{"formula": "Li6V2O7", "sg": "C2/c, no. 15", "xc": "HSE06 hybrid DFT", "calculated E_g [eV]": 2.54}
{"formula": "Ag16CdIn14TeSe16S16", "sg": "C2, no. 5", "case": "spin polarisation off", "xc": "HSEsol", "ΔE_f [eV/atom]": -0.48}